First-principles data

Task: estimate the v2-sregTM result for a (101) film of AuTa (around 8 Å thick, {221} surface in the parent cubic setting, substitutional Hg on the outermost Au sites).
Answer: DOS near EF (about ±0.2 eV) 0.722 states/eV per atom

Q: What does HSE06 give for Al2CuPd6(100) [Fmmm, orthorhombic] (4.0 Å thick layer) (remark: doubtful)?
A: The DOS near EF (about ±0.2 eV) is 0.376 states/eV per atom.

Task: estimate the mBEEF result for U2N2Te(101) [I4/mmm, tetragonal] (11.0 Å thick layer).
Answer: DOS near EF (about ±0.2 eV) 0.892 states/eV per atom, spin polarisation near the Fermi level 100 % and highest spin moment of any atom 2.047 μB

Q: What does HSE06 give for GaInAs2 [R-3m, rhombohedral]?
A: The DOS near EF (about ±0.2 eV) is 0.484 states/eV per atom and the average Fermi velocity is 8.128 10⁵ m/s.

Q: What does HSE06 give for Cu6Au5Mn(001) [Immm, orthorhombic] (5.9 Å thick layer)?
A: The DOS near EF (about ±0.2 eV) is 0.305 states/eV per atom and the highest spin moment of any atom is 4.411 μB.

Q: What does PBEsol give for Cu2MnMgS4 [I-42m, tetragonal]?
A: The DOS near EF (about ±0.2 eV) is 0.326 states/eV per atom, the spin polarisation near the Fermi level is 99.52 %, the VRH shear modulus G is 15.34 GPa, the Young's modulus (Voigt–Reuss–Hill average) is 43.25 GPa, the elastic tensor component C11 is 91.84 GPa and the elastic tensor component C12 is 77.68 GPa.

Task: estimate the r2SCAN+D3(BJ) result for HfGe2BiO8(100) [I-4m2, tetragonal] (3.4 Å thick layer).
Answer: DOS near EF (about ±0.2 eV) 0.138 states/eV per atom

Q: What does BEEF-vdW give for CoRuTa2Si2(11-20) [R-3m, rhombohedral] (7.8 Å thick layer)?
A: The DOS near EF (about ±0.2 eV) is 0.786 states/eV per atom.

Task: estimate the EV93 result for PtFe2(001) [I41/amd, tetragonal] (16.9 Å thick layer).
Answer: DOS near EF (about ±0.2 eV) 0.845 states/eV per atom and highest spin moment of any atom 2.987 μB

Q: What does LDA give for SrZnSi [P63/mmc]?
A: The DOS near EF (about ±0.2 eV) is 0.240 states/eV per atom.

Q: What does HSE06 give for the (11-20) surface of CaLaPd4Ge2 [P-6m2] (8.7 Å film)?
A: The DOS near EF (about ±0.2 eV) is 0.552 states/eV per atom.

Q: What does HSE06 give for In2Te3 [R-3c, rhombohedral]?
A: The DOS near EF (about ±0.2 eV) is 0.117 states/eV per atom.

Task: estimate the vdW-DF2 result for a (100) film of AlAg (≈9-Å-thick layer, film plane {110} in the underlying cubic frame).
Answer: DOS near EF (about ±0.2 eV) 0.426 states/eV per atom

Task: estimate the r2SCAN+D3(BJ)-ATM result for InRh2Ba(10-10) [P63/mmc, hexagonal] (4.0 Å thick layer) (remark: doubtful).
Answer: DOS near EF (about ±0.2 eV) 1.157 states/eV per atom

Task: estimate the r2SCAN result for the (110) surface of Ta5Cu [C2/m] (9.6 Å film).
Answer: DOS near EF (about ±0.2 eV) 0.858 states/eV per atom

Q: What does PBEsol give for Mo3TaC2N2 [P-6m2, hexagonal]?
A: The DOS near EF (about ±0.2 eV) is 0.245 states/eV per atom, the VRH shear modulus G is 269.7 GPa, the Young's modulus (Voigt–Reuss–Hill average) is 650.0 GPa, the elastic tensor component C11 is 670.4 GPa, the elastic tensor component C12 is 179.8 GPa and the elastic tensor component C13 is 192.2 GPa.